With rev-vdW-DF2, we obtain for the dissociation of adsorbed CH2 into adsorbed CH and H on Ir(211) (remark: this method missed its lab check) an activation barrier from the adsorbed reactant of 0.49 eV. Calculations on CH3CH(CH2)CH3(a) → CH3CH(CH2)CH2(a) + H(a) on IrAl(110)-Al/Ir with r2SCAN+rVV10//rev-vdW-DF2 (remark: the same calculation in rev-vdW-DF2 missed its lab check) yield an activation barrier from the adsorbed reactant of 0.39 eV. With rev-vdW-DF2, we obtain for the dissociation of adsorbed CH3CH2CH3 into adsorbed CH3CH2CH2 and H on Ru(10-11) (remark: this method missed its lab check) an activation barrier from the adsorbed reactant of 0.52 eV and an energy of the transition state relative to the gas-phase reactant of 0.06 eV. Calculations on the reaction CH2NH* → CHNH* + H* on Si-terminated NbSi2(10-12) with optB88-vdW//rev-vdW-DF2 (remark: the same calculation in rev-vdW-DF2 missed its lab check) yield an activation barrier from the adsorbed reactant of 0.70 eV and an energy of the transition state relative to the gas-phase reactant of -1.17 eV.